Formula; Symmetry; System; Functional; Result
CaRuO4; Pbcn; -; r²SCAN; "maximum magnetic moment on an individual atom 0.84 μ_B; Js 0.00 T; magnetic energy difference ΔE = E_other − EFM (lowest-energy other order) -17.8 meV per magnetic atom"
SnWO3; P-3; no spin; r2SCAN+rVV10; cell volume per atom 14.0 A^3/atom
GaSb; R-3m; -; r2SCAN+rVV10; cell volume per atom 28.7 A^3/atom
AgPN2; I-42d; -; HSE; magnetization M 0.00 μB/atom